First-principles data

compound & symmetry & system & method & remark & result \\
\hline
aqueous-phase Si–N bond scission by HF + H3O⁺ in the SiCN model cluster SiF3-N(CH3)SiH3 & - & 3 further explicit waters, etchant at 1 mol/L, its parts already together, an alternative to the lowest path found, associative path & ωB97M-V/SMD//B3LYP-D4 & this method missed its lab check; rough, as a constrained structure stands in for a saddle; ωB97M-V's Si-N barriers are far below those from measured etch rates & ΔG‡ at 25 °C (maximum rise in G from the reactants or any prior minimum) 54.2 kJ mol⁻¹ \\
dissociation of adsorbed SiIOH into adsorbed SiOH and I on Mo/Si-terminated tetragonal MoSi2(110) & - & - & harmonic transition-state theory on RPBE//rev-vdW-DF2 & the saddle has no imaginary mode on a rigid slab & log10 k_fwd (s⁻¹) at 200 °C 12.4; log10 k_fwd (s⁻¹) at 300 °C 12.4; log10 k_fwd (s⁻¹) at 400 °C 12.4; log10(k_rev/s⁻¹) at 300 °C, per site at unit coverages 10.3 \\
HCOOH* decomposition to CHOH* + O* over Rh(111) in the presence of coadsorbed ethylcyclopentadienyl (EtCp) at 1.9 nm⁻² & - & 1.57 nm² cell & optB88-vdW//rev-vdW-DF2 & the same calculation in rev-vdW-DF2 missed its lab check on clean surfaces' barriers & E_a from the adsorbed reactant 0.88 eV; reverse activation barrier from the separately adsorbed products 0.61 eV \\
amorphous GaZnO_x (Ga/Zn = 5/1) & - & O atom (bonded to 3 Ga; 2.21 Å from the defect) at an O vacancy (charge +2; the missing O was bonded to 4 Ga; nearest metals Ga at 2.0 Å, Ga at 2.1 Å, Ga at 2.3 Å, Ga at 2.4 Å and Ga at 3.6 Å) & r²SCAN & not checked against measurements; a learned potential made the glass; without the cell's charged background, about 0.2 eV higher per unit of positive charge; with the core hole its sign may differ & initial-state chemical shift of the O 1s binding energy from its mean in the defect-free film 0.95 eV; initial-state oxygen 1s core-electron binding energy minus that of the same atom without the defect 1.04 eV \\
Ru(C2H4)Cl3(ads) on RuAl(110) with Al/Ru termination & - & - & rev-vdW-DF2 & - & adsorbate Ru–H bond length 1.84 Å; adsorbate C–H bond length 1.17 Å; max. Ru-Cl bond length (adsorbate) 2.41 Å \\
metal–insulator–metal stack of o-Hf0.5Zr0.5O2 with W(001) as both electrodes & - & O vacancy (4.1 Å into the orthorhombic Hf0.5Zr0.5O2 from the electrode's outer plane that the polarization points towards; nearest its centre are Zr at 2.0 Å, Zr at 2.0 Å and Hf at 2.2 Å) in a stack & PBEsol on r2SCAN geometries & atoms' shifts narrowly missed their lab check; one small model of the interface & initial-state Zr 3d BE shift due to the defect for the atom with the lower of 2 distinct values 2.0 Å from its center -0.24 eV; initial-state Zr 3d BE shift due to the defect for the atom with the higher of 2 distinct values 2.0 Å from its center 0.07 eV; defect-induced Hf 4f core-level binding-energy shift without final-state effects, for an individual atom 2.2 Å from the defect centre -0.21 eV; defect-induced O 1s core-level binding-energy shift without final-state effects, for an individual atom 2.4 Å from the defect centre 0.19 eV; defect-induced O 1s core-level binding-energy shift without final-state effects, for an individual atom 2.6 Å from the defect centre 0.14 eV; defect-induced O 1s core-level binding energy shift (initial-state approximation, mean of 2 atoms at 2.7 Å from the defect centre) 0.12 eV \\
gas-phase WH2F4···AlH3 adduct formed prior to ligand exchange to WH3F3 and AlH2F & - & singlet & PW6B95-D3(BJ)//ωB97X-D3(BJ) & not checked against measurements & relative enthalpy ΔH at 298 K (isolated reactants taken as zero) -115.9 kJ mol⁻¹ \\
monoclinic HfO2 & P21/c & Si on Hf's site next to Si on Hf's site, net spin 0 μB at charge 0 and 1 μB at charge -1 & r²SCAN & one charge is never the lowest (negative U); such values missed their lab check & ΔE_rel at q = 0, initial geometry q = -1 2.32 eV \\
the third intermediate in the aqueous cleavage of the Si-N bond of Si(NH2)3-NHSiF3 (a cluster model of silicon nitride) by HF with H3O⁺ & - & 3 further explicit waters, etchant at 1 mol/L, its parts already together, associative path; at this point: adduct & ωB97M-V/SMD//B3LYP-D4 & - & Si(central)–N(leaving) Wiberg index 0.62 \\
gas-phase dissociation MoF5(hmds)⁻ → MoF5⁻ + hmds & - & hmds: bis(trimethylsilyl)amido & ωB97M-V//ωB97X-D3(BJ) & not checked against measurements & 0 K dissociation energy 2.68 eV \\
reactant complex of the gas-phase protolysis Si(CH3)3(N(CH3)2) + CH3CH2OH → Si(CH3)3(OCH2CH3) + HN(CH3)2 & - & singlet & ωB97X-D3(BJ) & - & molar entropy at 298 K and 1 bar referenced to the isolated reactants -160.1 J/(mol K); sum of Hirshfeld atomic charges Σq over the fragment from reactant 1 0.08 e \\
Al3Ti & I4/mmm & free-standing [001] NW (diameter 0.43 nm), D022 structure, 8 atoms per repeat, as Al6Ti2 & r²SCAN & this method missed its lab check on elements' work functions; partly reconstructed from the ideal cut; magnetic here, unlike the bulk, perhaps spuriously & work function Φ 3.70 eV \\
exchange reaction Nb(CH3)3Cl2(g) + Zn(C2H5)2(g) → Nb(C2H5)(CH3)2Cl2(g) + Zn(C2H5)(CH3)(g) & - & - & transition-state theory with Eckart tunneling on PW6B95-D3(BJ)//ωB97X-D3(BJ) & not checked against measurements; a lower saddle may exist & log₁₀ of the rate coefficient in cm³ molecule⁻¹ s⁻¹ at 100 °C in the high-pressure limit -19.2; log₁₀ of the rate coefficient in cm³ molecule⁻¹ s⁻¹ at 200 °C in the high-pressure limit -18.6; log₁₀ of the rate coefficient in cm³ molecule⁻¹ s⁻¹ at 300 °C in the high-pressure limit -18.2; log₁₀ of the rate coefficient in cm³ molecule⁻¹ s⁻¹ at 400 °C in the high-pressure limit -17.9 \\
gas-phase dissociative electron attachment e⁻ + SnMe3(NiPr2) → SnMe3 + NiPr2⁻ & - & - & PBE0-D3(BJ)//ωB97X-D3(BJ) & not checked against measurements & thermodynamic threshold (T = 0 K) 1.88 eV \\
4H-SiC & P63mc & B on C's site next to a vacancy of Si, on the hexagonal site of C and the quasi-cubic site of Si, net spin 1 μB at charge -2 and 0 μB at charge -3 & HSE06 & the same atoms are lower as another defect; such values missed their lab check & PL band width W(0 K) for hole capture by the -3 state 0.34 eV \\
amorphous InZnO_x (In/Zn = 1/1) & - & In atom (bonded to 6 O; 2.00 Å from the defect) at an O vacancy (charge +2; the missing O was bonded to 3 In and 1 Zn; nearest metals In at 2.0 Å, Zn at 2.2 Å, In at 2.4 Å, In at 2.5 Å and In at 3.5 Å) & r²SCAN & such values missed their lab check, which had only other elements; a learned potential made the glass & ¹¹⁵In nuclear quadrupole coupling constant (C_Q) 130 MHz; EFG asymmetry parameter η 0.56 \\